First-principles data

GeSb4Te4 (P-3m1), (10-10) surface, ending in half a plane of GeTe2 over Sb2Te by r²SCAN+rVV10 -> surface energy 0.50 J/m²
Ca3Si2P4 (#14), (1 0 0) surface, terminated by Ca (out of CaSi) over half a layer of P, Si, 2 Ca, Si (out of CaSi) and P by DFT-r2SCAN -> surface energy 1.09 J/m²
Sr2Cu6P5 (#139), (1 0 1) surface, terminated by Cu over P, P, Cu and Sr by DFT-r2SCAN -> surface energy 0.94 J/m²
NaP15 (#2), (1 -1 0) surface, terminated by half a layer of Na over P by r²SCAN+rVV10 -> surface energy 0.23 J/m²
BaBi2 (P21/m), (100) surface, ending in Ba over Bi by r²SCAN+rVV10 -> surface energy 0.60 J/m²
Bi2MgO4 (#12), (2 0 -1) surface, terminated by Bi over O by DFT-r2SCAN -> surface energy 0.55 J/m²
Ta7Fe6 (#166), (01-12) surface, terminated by half a layer of Ta over Ta and Fe by DFT-r2SCAN -> surface energy 3.04 J/m²
SrAs3 (strontium triarsenide) (#12), (1 1 -1) surface, terminated by As over As and Sr by r²SCAN+rVV10 -> surface energy 0.86 J/m²
CaGeN2 (#122), (1 1 0) surface, terminated by N over CaGe by DFT-r2SCAN -> surface energy 1.47 J/m²
L12 LuAl3 (#221), (1 1 0) surface, terminated by half a layer of Al over LuAl by DFT-r2SCAN -> surface energy 1.55 J/m²
NdBO3 (Pnma), (101) surface, ending in 2 O over Nd by DFT-r2SCAN -> surface energy 0.93 J/m²
Cu4Mo5O17 (#2), (1 -1 0) surface, terminated by O over Cu, O and 2 O by DFT-r2SCAN -> surface energy 0.40 J/m²
CePdGa3 (Cmcm), (110) surface, ending in Ga over 2 Ga by DFT-r2SCAN -> surface energy 1.06 J/m²
Sm3Tl5 (Cmcm), (111) surface, ending in Sm over Sm and 2 Tl by DFT-r2SCAN -> surface energy 0.77 J/m²
MgGa2GeN4 (#121), (0 0 1) surface, terminated by half a layer of Ga over 2 N by DFT-r2SCAN -> surface energy 3.05 J/m²
LaIr2B2 (#70), (0 1 0) surface, terminated by B over LaIr2 by DFT-r2SCAN -> surface energy 1.61 J/m²
Y2CrO6 (#15), (0 0 1) surface, terminated by YO over O by DFT-r2SCAN -> surface energy 0.70 J/m²
In4(P2S6)3 (#14), (1 0 -1) surface, terminated by S (out of In2P2S6) over PS3 (out of InP2S6), InPS3 (out of InP2S6), In2P2S5 (out of In2P2S6) and InP2S6 by r²SCAN+rVV10 -> surface energy 0.31 J/m²
BaAuScTe3 (#11), (0 0 1) surface, terminated by Te over Te and Sc by r²SCAN+rVV10 -> surface energy 0.42 J/m²
TiAl2 (I41/amd), (116) surface, ending in TiAl2 over TiAl2 by DFT-r2SCAN -> surface energy 1.63 J/m²
Ba2Cu2FeF12 (#2), (0 0 1) surface, terminated by half a layer of F over half a layer of F and Cu by DFT-r2SCAN -> surface energy 0.68 J/m²
SnS (tin monosulfide) (#36), (1 5 0) surface, terminated by Sn over S and Sn by r²SCAN+rVV10 -> surface energy 0.45 J/m²
VAs (vanadium arsenide) (#63), (1 1 1) surface, terminated by half a layer of V over As by DFT-r2SCAN -> surface energy 1.36 J/m²
barite-type lead sulfate, (0 0 1) surface, terminated by O over O and Pb by DFT-r2SCAN -> surface energy 0.34 J/m²
Te4O9 (R-3), (0001) surface, ending in 3 O over 3 Te, 3 O and 3 O by r²SCAN+rVV10 -> surface energy 0.27 J/m²
La2Y3Ni2 (C2/m), (010) surface, ending in La2Y3Ni2 over La2Y3Ni2 by DFT-r2SCAN -> surface energy 1.07 J/m²
Fe3B4 (Immm), (001) surface, ending in Fe over B by DFT-r2SCAN -> surface energy 2.19 J/m²
Ba (barium) (#229), (1 0 0) surface, terminated by half a layer of Ba over Ba by DFT-r2SCAN -> surface energy 0.44 J/m²
Rh3Ga5 (#2), (0 1 -1) surface, terminated by half a layer of Ga over 2 Ga and Rh by DFT-r2SCAN -> surface energy 1.43 J/m²
LaNi3Al9 (R32), (01-12) surface, ending in half a plane of Al over Al by DFT-r2SCAN -> surface energy 1.67 J/m²
MgCo2B2 (#139), (0 0 1) surface, terminated by half a layer of Mg over B by DFT-r2SCAN -> surface energy 2.02 J/m²
MgHg2CdTe4 (#121), (0 0 1) surface, terminated by half a layer of Hg over 2 Te by r²SCAN+rVV10 -> surface energy 0.24 J/m²